Compound	System	Functional	Remark	Infrared intensity (per cell, summed over both in-plane directions) [km/mol]
amorphous SiO2 with a surface OH density of 4.1 nm⁻²	band of the antisymmetric Si-O stretch of O bonded to two Si (one mode per cell) at the reacting site after the step O-H* + SiMe3(OMe) → O-SiMe2(OMe)* + CH4, simulation cell of 1.5 nm²	GGA-PBEsol	not checked against measurements; one small patch, and a learned potential made the glass; the product may have lower forms; rough, from few k-points	230